Calculated properties

We ran r2SCAN+rVV10 on r2SCAN geometries on decohesion between adjacent (100) planes in beryllium selenide (space group No. 216) (stepped cut, 5.17 × 5.17 Å cell) (remark: not checked against measurements; may depend on the slab's thickness) and found that its relaxed work of separation (both faces together, for the lowest structure found in r2SCAN) is 2.17 J/m². We ran r2SCAN with HSE06 band edges on an iron atom occupying a hafnium lattice site (Fe(Hf)) in o-hafnium oxide (space group No. 29) (remark: such peaks were too low in GaN; this method missed its lab check on levels) and found that its emission peak if radiative (hole capture at charge -2) is 2.74 eV. When a nitrogen–carbon defect pair (N(C)–C(Si)) in zincblende silicon carbide (3C, charge state +1, point group C3v) is calculated with HSE06 at r2SCAN's lattice, the mean distance from C to 3 C neighbours (for the defect's C) is 1.529 Å and the mean distance from N to 3 Si neighbours (for the defect's N) is 1.785 Å. When a lithium–hafnium defect pair (Li(Ga)–Hf(Ga)) in monoclinic gallium oxide (charge 0, spin 1/2, on the Ga site with 6 O at a mean 2.00 Å and the Ga site with 6 O at a mean 2.00 Å, about C1 symmetry, nucleus: Ga with 4 O at 1.80 to 1.88 Å, 3.3 Å from the atom with the most spin) is calculated with HSE06, the quadrupole coupling eQVzz/h of ⁶⁹Ga is 20.0 MHz, the field-gradient asymmetry η is 0.55, the net spin on the atom (in its Voronoi cell) is -0.002 electrons and the net p spin on the atom (in its PAW sphere) is -0.001 electrons. We ran r2SCAN on Mn at the Σ9 (114)[11̄0] symmetric tilt grain boundary in fcc Rh (dopant on Rh site, 0.82 dopant atoms/nm²) and found that its shortest Mn-Rh distance is 2.67 Å, its Bader charge of the Mn solute is 0.94 e, its expansion normal to the boundary, relative to the clean one is 0.01 Å and its magnetic moment of the Mn solute is 4.00 μB. We ran r2SCAN+rVV10 on a free-standing (001) film of 6 cation layers cut from polar orthorhombic (Pca21) Hf0.5Zr0.5O2 (polar axis c, Hf and Zr in alternate planes, 1×2 cell, with 2 × (OH⁻ added on the positive face and H⁺ added on the negative face), doped with 1 Mg for Hf and 1 O vacancy per 53 Å² cell, dopants in the middle layers) (remark: not checked against measurements; the doped film is only metastable; includes a rearrangement of a face) and found that its solution energy (taking up rock-salt MgO and giving off monoclinic HfO2) is 1.046 eV per Mg. When the reaction of Ge(SiH₃)₃–OH (model compound for SiGe) with HF and the H₃O⁺ ion that cleaves the Ge–O linkage in water (associative route in 1 M pre-associated etchant with 3 extra explicit solvent waters) is calculated with LC-ωPBE-D3(BJ)/SMD//B3LYP-D4 (remark: this method missed its lab check; rough, as its top isn't a saddle), the Gibbs energy barrier at 25 °C (largest rise from the reactants or any minimum reached first) is 32.0 kJ/mol and the log10 of the Eyring rate per bond in s⁻¹ (25 °C, 1 mol/L of preassociated etchant) is 7.2. When a PtSe₂-supported ZrSSe layer (S-Zr-Se bottom to top) under the AbC AbC → AbC BcA sliding transition (stacking notation starts at the bottom, capitals mark anions, common in-plane lattice imposed on the layers) is calculated with LDA (remark: not checked against measurements), the peak interlayer shear stress (out of AbC AbC stacking) is 712 MPa. We ran B3LYP-D4/C-PCM on the third transition state in the aqueous cleavage of the Zn-O bond of Zn(OH)(H2O)2-OZn(OH)(H2O)2 (a cluster model of an oxide of In, Ga, Zn or Sn, such as IGZO or ITO) by HF2⁻ (3 further explicit waters, etchant at 1 mol/L, a path on which the metal first binds the new group; at this point: Zn-O forms and Zn-O breaks) and found that its Zn-O distance (bond to the leaving group) is 2.541 Å, its magnitude of the imaginary frequency is 82 cm-1, its Zn-O distance (forming bond) is 2.276 Å and its angle between the forming bond and the bond to the leaving group is 66 degrees. We ran optB88-vdW//rev-vdW-DF2 on RhCl(CO)2 adsorbed on Si-terminated MnP-type RhSi(011) (axes b < a < c) precovered with 7.6 CH3 per nm² (slab area 1.58 × 10⁻¹⁴ cm² per cell) (remark: the same calculation in rev-vdW-DF2 missed its lab check on clean surfaces; the surface itself rearranges; the layer rearranges into a higher form than its reference, and a lower one may exist; the search may have missed a lower arrangement of the layer) and found that its adsorption energy (negative if bound) is -1.85 eV. When the reaction Ni(tmeda)Cl2* → NiCl2* + tmeda* on Al/Ni-terminated NiAl(110) precovered with 11.0 H per nm² (1.64 nm² cell, tmeda: tetramethylethylenediamine) is calculated with r2SCAN+rVV10//rev-vdW-DF2 (remark: the same calculation in rev-vdW-DF2 missed its lab check on clean surfaces' barriers; the clean surface's value is doubtful; only an estimate, as no saddle converged; may be bound too weakly, as this method favours another spin; it binds differently on the clean surface), the energy of the transition state less that on the clean surface, both relative to the gas is 0.09 eV. When an O atom (bonded to 2 In and 1 Ga at 1.82 to 2.16 Å) in amorphous In-Ga-Zn-O (In:Ga:Zn = 10:1:1) (quenched, defect-free, sample ID 5) is calculated with r2SCAN (remark: such values missed their lab check; a learned potential made the glass), the quadrupole coupling C_Q of ¹⁷O is 5.14 MHz and the field-gradient asymmetry η is 0.28.